First-principles data

Compound  Symmetry  Functional  Result
rhombohedral CuFe8Zr3  No. 160  r2SCAN  mean Bader charge on zirconium atoms 1.40 e; mean Bader charge on iron atoms -0.49 e; mean Bader charge on copper atoms -0.32 e
hexagonal Cr2Cs3H9  No. 194  r2SCAN  effective mass of electrons 5.80 m_0
Ba6As2PN  P21/c  r²SCAN+rVV10  incompressibility 35 GPa
CaZn4Si3  P4/mmm  r2SCAN  Ca 3d partial density of states at the Fermi level per eV per Ca atom 0.12; Zn 3d partial density of states at the Fermi level per eV per Zn atom 0.009; Si 3p partial density of states at the Fermi level per eV per Si atom 0.21
orthorhombic indium oxyfluoride  No. 70  r2SCAN  incompressibility 159 GPa
tetragonal In4GeSb2Te  No. 121  GW (G₀W₀@HSE06)  computed lowest direct bandgap 0.42 eV; quasiparticle weight at the valence band maximum 0.75; Z(CBM) 0.76
tetragonal Cu2Y5Te  No. 140  r2SCAN  NN Y–Cu separation 2.90 Å; NN Y–Te separation 3.19 Å
orthorhombic AlPdCa  No. 74  r2SCAN  average QTAIM atomic volume of Ca 13.7 Å^3; average QTAIM atomic volume of Pd 27.0 Å^3; average QTAIM atomic volume of Al 17.3 Å^3
trigonal RbBiSe2O8  No. 147  r2SCAN  elastic shear modulus 10.8 GPa; modulus of elasticity 26.3 GPa; Poisson coefficient 0.22; calculated density 4.50 g/cm3; bulk modulus −V(∂P/∂V) 15.1 GPa; universal anisotropy index A^U 0.76
tetragonal AlCaBa  No. 107  r2SCAN  density of states at the Fermi energy 0.36 per eV per atom
hexagonal Sn2InPt2  No. 194  r2SCAN  bare conduction-electron plasma energy E_p 5.70 eV; minimum unscreened plasma energy over polarizations 4.18 eV; lowest plasmon energy ħω_pl 14.05 eV; plasmonic figure of merit −ε′/ε″ at 633 nm 0.10; solar absorptance α_s (opaque) 37 %; light transmittance τ_v of a 10 nm layer 26 %
PtAu2  I4/mmm  r2SCAN  DOS at E_F with SOC 0.45 per eV per atom